With RPBE on rescaled r2SCAN geometries, we obtain for cleavage through a sheet of Ti on Ir sites in the (111) plane of Ir (Fm-3m) (3.91 Ti per nm² or 1 per 4 primitive cells of the plane, neutral cell, cut between atomic planes 2.22 Å apart) (remark: not checked against measurements) a Griffith work of fracture after relaxation (both fracture surfaces together) of 4.42 J m-2. Calculations on decohesion between adjacent (111) planes in BAs (No. 216) (cut between atomic planes 2.07 Å apart, with B outermost on one side and As on the other, reconstructed in a cell of 3.38 × 5.86 Å) with r2SCAN+rVV10 on r2SCAN geometries (remark: not checked against measurements; may depend on the slab's thickness) yield a relaxed cleavage energy (sum over both faces, most stable structure found in r2SCAN) of 3.88 J m-2.